Compound & Space group & Case & Functional & Remark & Strain component in the direction normal to (001) [%] \\
\hline
HfZrNbN3 & #107 & +1.6% biaxial strain in the (001) plane & PBEsol & - & -0.602 \\
Sn2P & #141 & +1.5% biaxial strain in the (001) plane & PBEsol & - & -1.062 \\
LaB12Pb & #123 & +1% biaxial strain in the (001) plane & PBEsol & - & -0.160 \\
Ru3AuAlB7 & #6 & +1% biaxial strain in the (001) plane & PBEsol & doubtful & -1.526 \\
BaSrIrO4 & #107 & -3% biaxial strain in the (001) plane & PBEsol & - & 1.750 \\
ordered W0.5Mo0.5O3 & #129 & +3% biaxial strain in the (001) plane & PBEsol & - & -2.180 \\
InPS4 & I-4 & +1% biaxial strain in the (001) plane & PBE & - & -1.028 \\
YBaCuRuO5 & #99 & +0.8% biaxial strain in the (001) plane & PBEsol & - & -0.762 \\
Mn3NiN & #115 & -1.2% biaxial strain in the (001) plane & PBEsol & - & 0.657 \\
CsKY2Cd2N4 & #121 & +0.8% biaxial strain in the (001) plane & PBEsol & - & -0.300 \\
MnFeCo3Ni3 & #115 & -1% biaxial strain in the (001) plane & r2SCAN & - & 1.111 \\
α-cristobalite SiO2 & #92 & +2.4% biaxial strain in the (001) plane & PBEsol & - & 1.063 \\
RhAuPb4 & #97 & -1% biaxial strain in the (001) plane & PBE & - & 0.992 \\
SnSi11 & #115 & +3% biaxial strain in the (001) plane & PBEsol & - & -2.636 \\
ordered Sn0.5Si0.5O2 & #109 & -2.4% biaxial strain in the (001) plane & r2SCAN & - & 1.418 \\
Ba4Hf3ZrO10S2 & P4mm & +2% biaxial strain in the (001) plane & PBE & - & -1.120 \\
Sr3Ru2O5Br2 & #139 & -3% biaxial strain in the (001) plane & PBEsol & - & 7.263 \\
In2GaAs3 & #119 & -1.6% biaxial strain in the (001) plane & PBE & - & 1.576 \\
Ga2AlAs2Sb & #119 & -0.5% biaxial strain in the (001) plane & PBE & - & 0.458 \\
tetragonal scheelite NaO4I & - & -3% biaxial strain in the (001) plane & PBE & - & 3.141 \\
NiAl2 & #139 & +0.5% biaxial strain in the (001) plane & PBEsol & - & -0.528 \\
Fe2Co2PtNi & P4mm & +3.6% biaxial strain in the (001) plane & PBE & - & -4.870 \\
MgCdGe2P4 & #82 & +1.2% biaxial strain in the (001) plane & PBEsol & - & -1.563 \\
tetragonal CsPbI3 & - & -1% biaxial strain in the (001) plane & PBE & - & 0.494 \\